Simulation summary

Within r2SCAN meta-GGA, IrRh2Co3 (space group P1) is found to have a density of states within about 0.4 eV of the Fermi energy of 0.943 states/eV per atom, a spin polarization near the Fermi level of -26.99 % and a maximum local spin moment of 2.164 μB.
Within DFT (PBEsol), a Zn-on-Al substitution (next to 9 Al and 5 Ru) in Ru2Al3 (space group I4/mmm) (1/15 substitution) is found to have a density of states within about 0.4 eV of the Fermi energy of 0.365 states/eV per atom.
A 2D sheet of TiSnS2TeSe was studied in PW91, where its density of states within about 0.4 eV of the Fermi energy equals 0.328 states/eV per atom.
C substituting for N (next to 2 Mo and 4 Nb) in NbMoN2 (space group Pmm2) (25% C) was studied in r²SCAN+D3(BJ)-ATM, where its density of states within about 0.4 eV of the Fermi energy equals 0.232 states/eV per atom.
Within optB88-vdW, a Sr-on-Ba substitution in 2H-BaCoO3 (space group P6_3/mmc) (16.7% Sr substitution) (remark: doubtful: the cells may differ in a second way, such as a distortion that only some of them made, so their differences needn't come from the stated change) is found to have a density of states within about 0.4 eV of the Fermi energy of 0.446 states/eV per atom.
A neutral Ag-site vacancy (next to 9 Ag and 3 Au) in AuAg3 (space group P-6m2) (36-site supercell) was studied in DFT (PBE), where its density of states within about 0.4 eV of the Fermi energy equals 0.302 states/eV per atom.
Al4P3Sb (space group R3m) was studied in r2SCAN meta-GGA, where its density of states within about 0.4 eV of the Fermi energy equals 0.029 states/eV per atom.
Within DFT (PBEsol), alpha-Sn (space group Fd-3m) is found to have a density of states within about 0.4 eV of the Fermi energy of 0.085 states/eV per atom.
Within GFN1-xTB (tight binding), a B-on-C substitution in Ge7C (space group P-3m1) (16.7% B substitution) (remark: doubtful: this method may have relaxed the cell to another structure than the given one) is found to have a density of states within about 0.4 eV of the Fermi energy of 0.174 states/eV per atom.
A Zn-on-Al substitution (site 2 of 3) in Ga3Al3N5P (space group P3m1) (1/9 substitution) was studied in DFT (PBEsol), where its density of states within about 0.4 eV of the Fermi energy equals 0.038 states/eV per atom.
Within r2SCAN meta-GGA, Ta2NbC3 (space group P-3m1) is found to have a density of states within about 0.4 eV of the Fermi energy of 0.308 states/eV per atom.
A neutral Se-site vacancy (site 2 of 4) in TaNb3Se8 (space group P2/m) (24-site supercell) was studied in DFT (PBEsol), where its density of states within about 0.4 eV of the Fermi energy equals 0.645 states/eV per atom.
Neutral Al on the Ni site in NiCuAl (space group P3m1) (27-site supercell) was studied in DFT (PBE), where its density of states within about 0.4 eV of the Fermi energy equals 0.532 states/eV per atom.
Zn substituting for Ru in RuCoAl2 (space group Fm-3m) (1 in 8) was studied in revPBE, where its density of states within about 0.4 eV of the Fermi energy equals 0.412 states/eV per atom.
Within r²SCAN+D3(BJ), a Bi-on-Ta substitution in TaWS4 (space group P-6m2) (1/4 substitution) is found to have a density of states within about 0.4 eV of the Fermi energy of 0.201 states/eV per atom.
Within AM05, ZnHgB4C2Si2 (space group Pm) is found to have a density of states within about 0.4 eV of the Fermi energy of 0.121 states/eV per atom.